Computed values

* B2 YIn (Pm-3m): r2SCAN meta-GGA energy below which phonons contribute half of the electrical resistivity at 77 K 7.3 meV
* Cu2BeGeTe4 (I-4), holes: HSE06+SOC thermopower at 900 K for a doping level of 1e+18 cm⁻³ 71 μV/K, thermopower at 900 K for a doping level of 1e+19 cm⁻³ 340 μV/K, thermopower at 900 K for a doping level of 1e+20 cm⁻³ 207 μV/K, thermopower at 900 K for a doping level of 1e+21 cm⁻³ 83 μV/K
* Cd4SeS3 (Pmn2_1, orthorhombic), free carriers (electrons): r2SCAN+SOC thermopower at 900 K for a doping level of 1e+18 cm⁻³ -397 μV/K, thermopower at 900 K for a doping level of 1e+19 cm⁻³ -209 μV/K, thermopower at 900 K for a doping level of 1e+20 cm⁻³ -74 μV/K
* C10H16O10Zn (P-1), electrons: r2SCAN+SOC thermopower at 300 K for a doping level of 1e+18 cm⁻³ -640 μV/K, thermopower at 300 K for a doping level of 1e+19 cm⁻³ -442 μV/K, thermopower at 300 K for a doping level of 1e+20 cm⁻³ -248 μV/K, thermopower at 300 K for a doping level of 1e+21 cm⁻³ -78 μV/K